Calculated properties

monoclinic hafnium oxide [P2_1/c], complex formed by a Sc-for-Hf substitution and an Al-for-Hf substitution (ScHf–AlHf)
functional: PBE0
remark: the host may rearrange around Al_Hf–Sc_Hf(0)
ε(0/2−) − Ev: 1.95 eV

In4As3P [P-43m], C on P's site
functional: DFT-HSE06
ε(0/1−) − Ev: 0.03 eV
Ec − ε(0/1−): 0.62 eV

4H-silicon carbide [P6_3mc], complex formed by a H interstitial defect and a B-for-Si substitution (H(i)–B(Si))
functional: DFT-HSE06
ε(0/1−) − Ev: 3.12 eV
Ec − ε(0/1−): 0.02 eV

RbBiCr4O14 [P2_1/c], O vacancy (VO), crystallographic site 4e, x/a = 0.13, y/b = 0.22, z/c = 0.87
functional: r2SCAN with HSE06 band edges
remark: further charges may be stable
ε(2+/1+) − Ev: 1.72 eV
Ec − ε(2+/1+): 1.71 eV

Mg5ZnO6 [C2/m], Mg interstitial (Mg(i))
functional: DFT-HSE06
remark: further charges may be stable
ε(2+/1+) − Ev: 4.80 eV
Ec − ε(2+/1+): 0.70 eV
ε(1+/0) − Ev: 4.98 eV
Ec − ε(1+/0): 0.52 eV

KBaYSi2O7 [P2_1/c], N-for-O substitution (NO), crystallographic site 4e, x/a = 0.18, y/b = 0.7, z/c = 0.76
functional: r2SCAN with HSE06 band edges
remark: further charges may be stable
ε(0/1−) − Ev: 2.69 eV
Ec − ε(0/1−): 3.80 eV

orthorhombic germanium monosulfide, P-for-S substitution (PS)
functional: r2SCAN+rVV10 with HSE06 band edges
ε(0/1−) − Ev: 0.09 eV
Ec − ε(0/1−): 1.60 eV

indium gallium zinc oxide (ZnInGaO4) [R3m], Y-for-Zn substitution (YZn)
functional: DFT-HSE06
remark: further charges may be stable
ε(1+/0) − Ev: 3.00 eV
Ec − ε(1+/0): 0.03 eV